First-principles data

Calculations on a top Hf atom (originally bonded to 5 F and 1 O) carrying 2 HCOO (the surface has 2 F fewer) on amorphous HfO2 with 6.7 F per nm² (1.19 nm² cell) with r2SCAN+rVV10 (remark: one patch of a glass that a learned potential made; the surface is metastable, as it has a lower form) yield a QTAIM charge of the Hf atom of 2.82 e, a total ligand charge by Bader partitioning of -1.44 e, a displacement of the Hf atom toward the vacuum of 0.06 Å, a minimum Hf-surface bond length of 1.95 Å and a number of surface bonds retained by the Hf atom of 5.

With r2SCAN+rVV10, we obtain for a top Hf atom (originally bonded to 6 F) carrying 4 H (the surface has 4 F fewer) on HfF4(100) facet (1.52 nm² cell) a QTAIM charge of the Hf atom of 2.54 e, a total ligand charge by Bader partitioning of -2.19 e, a displacement of the Hf atom toward the vacuum of -0.38 Å, a minimum Hf-surface bond length of 2.12 Å and a number of surface bonds retained by the Hf atom of 2.